Q: What does r²SCAN + SOC give for InAuS2 [Pccm, #49]?
A: The hole-band spin splitting is 0.00 meV, the valence-band linear Rashba/Dresselhaus spin-splitting coefficient is 0.00 eV Å, the conduction-band spin splitting is 0.00 meV and the coefficient α of the linear-in-k spin splitting in the conduction band is 0.00 eV Å.

Task: estimate the r²SCAN shifted to the HSE06 gap result for Ag3PSe4 [P-43n].
Answer: direct optical absorption coefficient α at λ = 589 nm 2.0 per μm and limiting efficiency of a 0.5-micrometre-thick solar cell based on the direct absorption spectrum 16.7 %

Q: What does r2SCAN give for InPdNi2Sc4 [R-3m, #166]?
A: The interband part of Im ε(ω) at a photon energy of 3 eV is 9.5 and the interband part of Im ε(ω) at a photon energy of 5 eV is 9.5.

Q: What does r2SCAN give for TaNb2Ru5 [Pbam]?
A: The heat of formation is -0.33 eV/atom.

Q: What does r2SCAN give for W3AgO9F [Cc, #9]?
A: The heat of formation is -2.15 eV/atom.

Task: estimate the r2SCAN result for BaSr2P2O8 [R-3m, #166].
Answer: Bader partial charge averaged over Ba sites 1.65 e, Bader partial charge averaged over Sr sites 1.68 e, Bader partial charge averaged over P sites 3.85 e and Bader partial charge averaged over O sites -1.59 e

Task: estimate the r²SCAN+rVV10 result for Na2HgIn2Br6 [C2/m].
Answer: V/N 33.0 Å^3/atom

Task: estimate the r2SCAN result for V12ZnAl3 [Pmmm].
Answer: minimum V–V interatomic distance 2.36 Å, V–Al nearest-neighbor distance 2.65 Å and V–Zn nearest-neighbor distance 2.66 Å

Q: What does r2SCAN give for RhY2Sb [P2_1/m, #11]?
A: The volume-normalised absorption cross-section of a small spherical particle in water over 400–700 nm is 16 μm²/μm³ and the volume-normalised absorption cross-section of a small spherical particle in water over 700–1350 nm is 5.0 μm²/μm³.

Task: estimate the r²SCAN+rVV10 result for AsN4S4F5 [P2_1/m, #11].
Answer: hole effective mass at 7° from the a axis 1.3 m0, mh* along b 9.0 m0 and hole effective mass at 7° from the c* axis 10 m0

Q: What does r2SCAN give for CdHgPbF6 [P-31c, #163]?
A: The me* is 0.81 m0.

Q: What does r2SCAN give for Pt2Sr13 [P-1, #2]?
A: The bulk modulus of elasticity is 14.1 GPa.

Task: estimate the r2SCAN result for AgBaO2 [P4/mmm, #123].
Answer: unscreened Drude ħω_p 4.26 eV, minimum unscreened plasma energy over polarizations 0.40 eV, lowest plasmon excitation energy 2.36 eV, onset of interband transitions 1.45 eV, extent of the optically clear region above the plasmon energy 0.00 eV and solar energy absorption of an opaque layer 55 %

Q: What does r2SCAN give for Ga3CuMg2 [Pmm2, #25]?
A: The theoretical Eg is 0.00 eV.

Q: What does r2SCAN give for GaIrFeV [F-43m, #216]?
A: The theoretical band gap in the presence of spin-orbit coupling is 0.00 eV.

Q: What does r²SCAN+U+rVV10 give for (NH4)2CrF5·6H2O [P-3c1, #165]?
A: The Bader partial charge averaged over N sites is -1.25 e, the Bader partial charge averaged over H sites is 0.61 e, the Bader partial charge averaged over Cr sites is 1.97 e, the Bader partial charge averaged over O sites is -1.28 e and the Bader partial charge averaged over F sites is -0.80 e.

Q: What does r2SCAN give for PdMg4Sb [C2/c, #15]?
A: The Pd-4d N(EF) per eV per Pd atom is 0.071, the Sb-5s N(EF) per eV per Sb atom is 0.026 and the Sb-5p N(EF) per eV per Sb atom is 0.22.

Q: What does r²SCAN shifted to the HSE06 gap + SOC give for C4H16I4N2O2Pb [P21/c]?
A: The zero-frequency electronic refractive index is 2.10, the high-frequency dielectric constant ε∞ is 4.43, the n(589 nm) is 2.41, the double refraction at long wavelengths is 0.078, the birefringence value (Δn) at λ = 589 nm is 0.218 and the direct absorption edge (α = 1 μm⁻¹) is 1.67 eV.

Q: What does HSE06 give for KNaMn2F6 [Cm]?
A: The max abs(m) in Mn atomic spheres is 4.25 μB.

Task: estimate the r2SCAN result for Cs2PdPoO6 [P-3m1].
Answer: electric field gradient (EFG) Vzz at cesium nuclei 5.89 ×10²¹ V/m², ηQ(Cs) 0.00, magnitude of the Cs quadrupole coupling constant 0.488 MHz, highest-frequency Cs NQR line 0.105 MHz, electric field gradient (EFG) Vzz at polonium nuclei -13.1 ×10²¹ V/m² and ηQ(Po) 0.00

Task: estimate the r²SCAN+rVV10 result for Ga2YbSe4 [Cccm, #66].
Answer: real part of the dielectric function at 633 nm 7.9 and imaginary dielectric function ε2(633 nm) 0.96

Q: What does r2SCAN give for Hf2MnCoIr2Al2 [P-4m2]?
A: The mean Bader basin volume V_Bader of Hf is 12.4 Å^3, the mean Bader basin volume V_Bader of Mn is 13.8 Å^3, the mean Bader basin volume V_Bader of Co is 14.6 Å^3, the mean Bader basin volume V_Bader of Ir is 27.2 Å^3 and the mean Bader basin volume V_Bader of Al is 7.4 Å^3.

Task: estimate the HSE06 result for Ag4SiP8 [I4_1/a, #88].
Answer: theoretical minimum direct energy gap 1.93 eV and theoretical band gap in the presence of spin-orbit coupling 1.69 eV

Task: estimate the r²SCAN+U result for Ni3Ag2F8 [C2/m, #12].
Answer: mean Bader basin volume V_Bader of Ag 21.4 Å^3, mean Bader basin volume V_Bader of Ni 8.9 Å^3 and mean Bader basin volume V_Bader of F 13.4 Å^3